First-principles data

* monoclinic Ta2MoH2 (space group C2): r2SCAN magnetic moment 0.00 μB/atom
* orthorhombic sodium thiophosphate (space group Pmn2_1): r2SCAN+rVV10 magnetic moment 0.00 μB/atom
* LiAl(CN2)2 (space group P2/m): r2SCAN+rVV10 magnetic moment 0.00 μB/atom
* Tc3Sb7 (space group Im-3m): r2SCAN (remark: the magnetic order is undecided) magnetic moment 0.05 μB/atom
* orthorhombic Y5AlGe2 (space group Cmcm): r2SCAN magnetic moment 0.00 μB/atom
* orthorhombic RhIrO4 (space group Pmn2_1): r2SCAN magnetic moment 0.00 μB/atom
* rhombohedral TeCl3F3 (space group R3m): r2SCAN+D4 magnetic moment 0.00 μB/atom
* ScMgAu3 (space group I4mm): r2SCAN magnetic moment 0.00 μB/atom
* orthorhombic HfCrAl6 (space group Cmmm): PBE magnetic moment 0.14 μB/atom
* monoclinic Ba2GeSiO6 (space group Cm): r2SCAN+rVV10 magnetic moment 0.00 μB/atom
* tetragonal Li19Nb3Ru2Te6 (space group P4mm): PBEsol magnetic moment 0.00 μB/atom
* NaCaAg2Te4 (space group I4mm): r2SCAN+rVV10 magnetic moment 0.00 μB/atom
* tetragonal Li2HgAl (space group P4/mmm): PBEsol magnetic moment 0.00 μB/atom
* tetragonal Sr2AuH2I (space group P4mm): r2SCAN magnetic moment 0.00 μB/atom
* orthorhombic ThSbTe (space group Immm): r2SCAN+rVV10 magnetic moment 0.00 μB/atom
* trigonal In2HfF6 (space group P-3m1): r2SCAN+rVV10 magnetic moment 0.00 μB/atom